DFT results

1. IrZn6 (Fm-3m): DFT (r2SCAN) average volume per atom 15 A^3/atom